Computed values

Within HSE06, Sb2 Sr1(110) surface (P21/m, no. 11) (9.5 Å slab) is found to have a mean density of states in a window of roughly ±0.2 eV centred on E_F of 0.371 states/eV per atom. Within r2SCAN, the (110) surface of NbV2Mo (P4/mmm) (4.3 Å film) is found to have a mean density of states in a window of roughly ±0.2 eV centred on E_F of 1.522 states/eV per atom. Co2 La1(11-20) surface (P6/mmm, no. 191) (3.9 Å slab) was studied in HISS (remark: doubtful: the cells may be in different spin or electronic states, so their differences needn't come from the stated change), where its mean density of states in a window of roughly ±0.2 eV centred on E_F equals 0.211 states/eV per atom, its DOS spin polarization near E_F equals 92.36 % and its maximum spin magnetic moment on a single atom equals 1.920 μB. Within HISS, the (10-10) surface of LaNiIn (P-62m) (19.2 Å film) is found to have a mean density of states in a window of roughly ±0.2 eV centred on E_F of 0.638 states/eV per atom. The (101) surface of Mg2PdSn2 (I41/amd) (9.1 Å film) was studied in mBEEF, where its mean density of states in a window of roughly ±0.2 eV centred on E_F equals 0.205 states/eV per atom. NiCu8 (I4/mmm) was studied in PBEsol, where its mean density of states in a window of roughly ±0.2 eV centred on E_F equals 0.323 states/eV per atom, its G_Hill equals 67.14 GPa, its Young's modulus (Voigt–Reuss–Hill average) equals 178.7 GPa, its elastic tensor component C11 equals 287.2 GPa, its elastic tensor component C12 equals 88.34 GPa and its elastic tensor component C13 equals 152.3 GPa. Within r2SCAN+D3(BJ)-ATM, Ag3 Zr2(100) surface (P4/nmm, no. 129) (5.2 Å slab) is found to have a mean density of states in a window of roughly ±0.2 eV centred on E_F of 0.870 states/eV per atom. The (100) surface of Co2Zn2Ga (P4/mbm) (8.8 Å film) was studied in HSE06, where its mean density of states in a window of roughly ±0.2 eV centred on E_F equals 0.231 states/eV per atom, its DOS spin polarization near E_F equals 35.94 % and its maximum spin magnetic moment on a single atom equals 1.903 μB. Hf2 Rh1 Zn1(110) surface (P4/mmm, no. 123) (11.6 Å slab) was studied in r2SCAN, where its mean density of states in a window of roughly ±0.2 eV centred on E_F equals 0.778 states/eV per atom. Au3 Hf2 (P4/nmm, no. 129) was studied in PBEsol, where its mean density of states in a window of roughly ±0.2 eV centred on E_F equals 0.356 states/eV per atom. Within r2SCAN, Rh1 Ti1(001) surface (Cmcm, no. 63) (8.5 Å slab) is found to have a mean density of states in a window of roughly ±0.2 eV centred on E_F of 0.758 states/eV per atom. Ag1 Au2 Ga1 Sc4(11-20) surface (R-3m, no. 166) (7.1 Å slab) was studied in HSE06, where its mean density of states in a window of roughly ±0.2 eV centred on E_F equals 0.495 states/eV per atom.